First-principles data

Task: estimate the DFT (r2SCAN) result for Mo7W5 in No. 10 ((001) in-plane biaxial strain of +1%).
Answer: reflectance R at λ = 589 nm 58.60 %, extinction coefficient k at 589 nm 3.698, refractive index at a wavelength of 193 nm 1.135 and extinction coefficient k at 193 nm 3.380

Q: What does DFT (r2SCAN) give for C3Ta2VW in No. 8?
A: The reflectance R at λ = 589 nm is 52.10 %, the refractive index at a wavelength of 589 nm is 3.596 and the refractive index at a wavelength of 193 nm is 2.060.

Task: estimate the DFT (r2SCAN) result for F3H6MnO3 in No. 160.
Answer: reflectance R at λ = 589 nm 2.944 %, refractive index at a wavelength of 589 nm 1.414, extinction coefficient k at 589 nm 0.007, refractive index at a wavelength of 193 nm 1.446 and extinction coefficient k at 193 nm 0.319

Q: What does HSE06+BSE give for O5Ta2 in No. 12 (pressure: 3 GPa)?
A: The reflectance R at λ = 589 nm is 16.31 % and the refractive index at a wavelength of 589 nm is 2.355.
As measured, O5Ta2 (phase not stated) at ambient pressure has a refractive index of 2.27 (at 488 nm).

Task: estimate the HSE06+BSE result for beta-Mg2O7P2.
Answer: reflectance R at λ = 589 nm 6.961 % and refractive index at a wavelength of 589 nm 1.717
When Mg2O7P2 (monoclinic, P21/c) is measured, the refractive index is 1.604 (at 589 nm).

Task: estimate the DFT-PBEsol result for Bi5S5Si in No. 12.
Answer: reflectance R at λ = 589 nm 60.82 %, refractive index at a wavelength of 589 nm 3.974, extinction coefficient k at 589 nm 3.979, refractive index at a wavelength of 193 nm 1.120 and extinction coefficient k at 193 nm 1.337

Q: What does G0W0+BSE give for BaLi2O4Si in No. 121 ((100) in-plane biaxial strain of +2%)?
A: The reflectance R at λ = 589 nm is 7.997 % and the refractive index at a wavelength of 589 nm is 1.789.

Task: estimate the DFT-PBEsol result for Al2Zr2TeSe in P4mm (-1% biaxial strain in the (110) plane).
Answer: reflectance R at λ = 589 nm 59.38 %, refractive index at a wavelength of 589 nm 2.779, extinction coefficient k at 589 nm 3.617, refractive index at a wavelength of 193 nm 1.308 and extinction coefficient k at 193 nm 2.572

Q: What does SCAN+rVV10 give for post-perovskite MgO3Si ((001) in-plane biaxial strain of -3%)?
A: The reflectance R at λ = 589 nm is 7.483 %, the refractive index at a wavelength of 589 nm is 1.753, the extinction coefficient k at 589 nm is 0.000, the refractive index at a wavelength of 193 nm is 1.921 and the extinction coefficient k at 193 nm is 0.001.
As measured, unstrained MgO3Si (enstatite) has a refractive index of 1.66 (at 589 nm, single listed value).

Task: estimate the DFT (r2SCAN) result for GeSb2SrZn in No. 36.
Answer: reflectance R at λ = 589 nm 49.14 %, refractive index at a wavelength of 589 nm 3.341, extinction coefficient k at 589 nm 2.727, refractive index at a wavelength of 193 nm 0.747 and extinction coefficient k at 193 nm 2.139

Task: estimate the SCAN+rVV10 result for MgPtGa in P63/mmc.
Answer: reflectance R at λ = 589 nm 74.35 %, refractive index at a wavelength of 589 nm 1.384, extinction coefficient k at 589 nm 3.987, refractive index at a wavelength of 193 nm 1.317 and extinction coefficient k at 193 nm 1.618

Task: estimate the DFT (r2SCAN) result for PdTe5 in C2/m.
Answer: reflectance R at λ = 589 nm 62.96 %, refractive index at a wavelength of 589 nm 3.360, extinction coefficient k at 589 nm 4.156, refractive index at a wavelength of 193 nm 1.509 and extinction coefficient k at 193 nm 1.478

Task: estimate the SOGGA result for Cu3SbTe4 in No. 215.
Answer: reflectance R at λ = 589 nm 42.67 %, refractive index at a wavelength of 589 nm 2.915, extinction coefficient k at 589 nm 2.238, refractive index at a wavelength of 193 nm 1.454 and extinction coefficient k at 193 nm 1.875

Task: estimate the G0W0+BSE result for MgSe in No. 217.
Answer: reflectance R at λ = 589 nm 11.00 % and refractive index at a wavelength of 589 nm 1.993
When MgSe (phase not stated) is measured, the refractive index is 2.42 (at 589 nm).

Q: What does OFR2 give for Al6MoW2 in No. 21?
A: The reflectance R at λ = 589 nm is 45.53 %, the refractive index at a wavelength of 589 nm is 2.179, the extinction coefficient k at 589 nm is 2.428, the refractive index at a wavelength of 193 nm is 2.037 and the extinction coefficient k at 193 nm is 3.216.

Q: What does r2SCAN+rVV10 give for AlBi2LaO6 in No. 123?
A: The reflectance R at λ = 589 nm is 40.16 %, the refractive index at a wavelength of 589 nm is 3.943, the extinction coefficient k at 589 nm is 1.387, the refractive index at a wavelength of 193 nm is 0.549 and the extinction coefficient k at 193 nm is 1.053.